First-principles data

Mo1.5Cr0.5B (space group I4/mcm), random alloy | r²SCAN (remark: The cell didn't keep the structure that is given, since the atoms of one kind of site moved 0.13 Å together, so its values are those of a distorted form) | E_f -0.26 eV per atom
TlPd2Se3 (space group P-3m1), (0001) surface, ending in Tl over 3 Se, from the bulk band edges | r²SCAN | electron affinity χ 4.45 eV
Yb-Au-In compound YbAuIn (space group P-62m), single manganese impurity atom | r²SCAN (remark: it replaces Au; with a chemical potential of -1.16 eV for the replaced atom) | solution energy E_sol (elemental solute reference) 0.13 eV
(001) Bi3PS3 surface (space group P21/m), outermost layer Bi, subsurface 2 S | r²SCAN+rVV10 | mean of the two principal surface stresses (tension positive) -0.3 N/m
Pb3GeO5 (space group P21), N_O center, at (0.33, 0.09, 0.31), Wyckoff 2a | r²SCAN with HSE06 band edges | unpaired electron count at charge +3 2 | unpaired electron count at charge +1 0.00 | unpaired electron count at charge 0 1 | unpaired electron count at charge -1 0.00
Y-Au-Bi compound Y3Au3Bi4 (space group I-43d), Au_Y center | r²SCAN+rVV10 with HSE06 band edges (remark: further charges may be stable) | acceptor level (0/-) above Ev 0.01 eV | acceptor level (0/-) below Ec 0.74 eV | double acceptor level (-/2-) above Ev 0.03 eV | double acceptor level (-/2-) below Ec 0.72 eV
MgZn7Se8 (space group F-43m), Mg migration by the interstitial mechanism, charge: 2, path: the easiest | HSE06 on a learned potential's paths | activation barrier for hopping 0.82 eV
CdTe, Ge migration by the interstitial mechanism, zinc-blende, charge +2 | r²SCAN (remark: this method missed its lab check) | three-dimensional diffusion barrier 0.91 eV